Task: estimate the HSE06 (partly with r2SCAN force constants) + T-matrix and Boltzmann transport result for a W$_{\mathrm{Si}}$ center in 3C-SiC (F-43m, cubic) (charge q = 0, 2S = 2, n$_{def}$ = 1×10²⁰ cm⁻³) (remark: the same calculation in r2SCAN missed its lab check; leaves out scattering by the defect's spin or reorientation; from a small supercell, whose images affect the defect strongly).
Answer: average phonon-defect scattering rate at 2 THz due to the mass difference only 3.2 ns⁻¹, average phonon-defect scattering rate at 3 THz due to the mass difference only 39 ns⁻¹, average phonon-defect scattering rate at 4 THz due to the mass difference only 600 ns⁻¹, average phonon-defect scattering rate at 6 THz due to the mass difference only 140 ns⁻¹, average phonon-defect scattering rate at 8 THz due to the mass difference only 67 ns⁻¹ and average phonon-defect scattering rate at 12 THz due to the mass difference only 63 ns⁻¹